Compound	Case	Functional	Remark	Result
amorphous Si3N4 with surface densities of 4.3 NH2 and 4.3 NH per nm²	reaction [C7H5O2]* + HfCl4 → Cl* + [C7H5O2]HfCl3 at a full inhibitor layer of benzoic acid (bound by PhCOOH + NH2* → C7H5O2* + NH3; 4.3 per nm²), 1.16 nm² supercell, gas pressure 10 Pa	transition-state theory on optB88-vdW//r2SCAN+rVV10	not checked against measurements; a higher saddle may lie on the way; its edge-sharing tetrahedra may be unusually reactive; one patch of a glass that a learned potential made; the slab has a lower form; with estimated vibrations	base-10 logarithm of the per-site net rate in s⁻¹ at 150 °C, assuming no competing reactions -30.9; base-10 logarithm of the per-site net rate in s⁻¹ at 250 °C, assuming no competing reactions -25.4; base-10 logarithm of the per-site net rate in s⁻¹ at 350 °C, assuming no competing reactions -21.6
bare Ru(0001)	reaction [C6H15O3Si]* + Hf(OtBu)4 → OtBu* + [C6H15O3Si]Hf(OtBu)3* (Hf(OtBu)4 = tetrakis(tert-butoxo)hafnium) at a full inhibitor layer of trimethoxy(propyl)silane (bound by Si(nPr)(OMe)3 → SiC6H15O3* + ½ H2; 1.9 per nm²), less one molecule per cell,, 1.57 nm² cell, gas at 10 Pa	transition-state theory on optB88-vdW//r2SCAN+rVV10	not checked against measurements; an unconfirmed saddle; other bonds change too; with estimated vibrations	base-10 logarithm of the per-site net rate in s⁻¹ at 150 °C, assuming no competing reactions -14.5; base-10 logarithm of the per-site net rate in s⁻¹ at 250 °C, assuming no competing reactions -12.4; base-10 logarithm of the per-site net rate in s⁻¹ at 350 °C, assuming no competing reactions -11.3
clean germanium (100) surface with p(2×2) ordering of buckled dimers	reaction AsH3 → AsH2* + H*, 1.28 nm² supercell, gas pressure 10 Pa	transition-state theory on optB88-vdW//r2SCAN+rVV10	r2SCAN+rVV10 missed its lab check on sticking probabilities; a by-product's leaving isn't counted; a lower path may exist; the product can fall back, so it assumes a further step that takes 1 s	base-10 logarithm of the per-site net rate in s⁻¹ at 150 °C, assuming no competing reactions 2.9; base-10 logarithm of the per-site net rate in s⁻¹ at 250 °C, assuming no competing reactions 0.3; base-10 logarithm of the per-site net rate in s⁻¹ at 350 °C, assuming no competing reactions -1.6; base-10 logarithm of the per-site net rate in s⁻¹ at 450 °C, assuming no competing reactions -2.9
amorphous SiO2 with 4.1 OH/nm²	reaction [C4H9O3P]H* + MoF6 → [C4H9O3P]MoF5* + HF at a full inhibitor layer of butylphosphonic acid (bound by BuPO3H2 + OH* → PC4H10O3* + H2O; 3.4 per nm²), 1.45 nm² supercell, gas pressure 10 Pa	transition-state theory on optB88-vdW//r2SCAN+rVV10	not checked against measurements; from a constrained structure, not a true saddle; one patch of a glass that a learned potential made; the products lie above the transition state; the slab has a lower form; the top may be a constrained point on the way into the layer; with estimated vibrations	base-10 logarithm of the per-site net rate in s⁻¹ at 250 °C, assuming no competing reactions -0.7; base-10 logarithm of the per-site net rate in s⁻¹ at 400 °C, assuming no competing reactions -0.4; base-10 logarithm of the per-site net rate in s⁻¹ at 550 °C, assuming no competing reactions -0.1
amorphous HfO2 with 6.7 OH per nm²	reaction O-H* + HfCl4 → O-HfCl3* + HCl at a full inhibitor layer of iodoethane (bound by EtI → C2H5* + I*; 1.7 per nm²), less one molecule per cell,, 1.19 nm² cell, gas at 10 Pa	transition-state theory on HSE06-D3(BJ)//r2SCAN+rVV10	not checked against measurements; one patch of a glass that a learned potential made; with estimated vibrations	base-10 logarithm of the per-site net rate in s⁻¹ at 150 °C, assuming no competing reactions -5.1; base-10 logarithm of the per-site net rate in s⁻¹ at 250 °C, assuming no competing reactions -1.6; base-10 logarithm of the per-site net rate in s⁻¹ at 350 °C, assuming no competing reactions 0.7
amorphous Ta2O5 with an OH density of 4.7 per nm², holding the product of O-H* + MoO2Cl2 → O-MoO2Cl* + HCl	reaction MoO2Cl* + H2 → MoHO2* + HCl, 1.27 nm² supercell, gas pressure 10 Pa	transition-state theory on optB88-vdW//r2SCAN+rVV10	not checked against measurements; one patch of a glass that a learned potential made; the precursor's own reaction is doubtful; the reference surface relaxed to a lower form; the slab has a lower form	base-10 logarithm of the per-site net rate in s⁻¹ at 150 °C, assuming no competing reactions -14.6; base-10 logarithm of the per-site net rate in s⁻¹ at 250 °C, assuming no competing reactions -11.4; base-10 logarithm of the per-site net rate in s⁻¹ at 350 °C, assuming no competing reactions -9.2; base-10 logarithm of the per-site net rate in s⁻¹ at 450 °C, assuming no competing reactions -7.6
bare C54-TiSi2(001)	reaction MoCl5 → MoCl4* + Cl* at a full inhibitor layer of acetylacetone (enol) (bound by Hacac → C5H7O2* + H*; 2.6 per nm²), less one molecule per cell,, 1.57 nm² cell, gas at 10 Pa	transition-state theory on rev-vdW-DF2//r2SCAN+rVV10	not checked against measurements; from a constrained structure, not a true saddle; other bonds change too; the inhibitors move aside, over an unknown barrier; the product can fall back, so it assumes a further step that takes 1 s; the slab has a lower form; with estimated vibrations	base-10 logarithm of the per-site net rate in s⁻¹ at 250 °C, assuming no competing reactions 4.1; base-10 logarithm of the per-site net rate in s⁻¹ at 400 °C, assuming no competing reactions 3.8; base-10 logarithm of the per-site net rate in s⁻¹ at 550 °C, assuming no competing reactions 3.6
amorphous WO3 with 4.1 OH per nm² (a model of tungsten's native oxide)	reaction RuCpEt(CO)2 → Ru(C5H5)Et(CO)* + CO (RuCpEt(CO)2 = dicarbonyl(cyclopentadienyl)(ethyl)ruthenium), 1.46 nm² cell, gas at 10 Pa	transition-state theory on HSE06-D3(BJ)//r2SCAN+rVV10	r2SCAN+rVV10 missed its lab check on sticking probabilities; its electronic state is in doubt; may be too low, as electrons probably enter the slab's coarsely sampled conduction band; one patch of a glass that a learned potential made; with estimated vibrations	base-10 logarithm of the per-site net rate in s⁻¹ at 150 °C, assuming no competing reactions -17.7; base-10 logarithm of the per-site net rate in s⁻¹ at 250 °C, assuming no competing reactions -14.5; base-10 logarithm of the per-site net rate in s⁻¹ at 350 °C, assuming no competing reactions -12.3; base-10 logarithm of the per-site net rate in s⁻¹ at 450 °C, assuming no competing reactions -10.7